DFT results

| Formula | Space group | Case | Method | Substitution energy [eV] |
|---|---|---|---|---|
| K2SrThSe4 | P2/m | Ce substituting for Th, 1 in 4 | SevenNet-0 (machine-learned potential) | 0.49 |
| Y2CrAgC | P4/mmm | lutetium substitutional on yttrium, 1/12 substitution | SevenNet-l3i5 (machine-learned potential) | -0.08 |
| CoPd2Ni | Cmmm | platinum substitutional on nickel, 1/8 substitution | PET-OMat-S (machine-learned potential) | -0.13 |
| 2H-barium nickelate | P6_3/mmc | europium substitutional on barium, 1/6 substitution | r2SCAN | -0.03 |